Ru(acac)3 adsorbed on hydroxylated α-Al2O3(0001), with 15.3 bridging OH per nm², coverage 0.73 per nm², intact by r²SCAN+rVV10 => shortest H-bond distance r(H···O), surface-donated 2.08 angstrom, largest Δr(Ru–O) upon adsorption 0.036 angstrom, largest Δr(C–H) upon adsorption 0.010 angstrom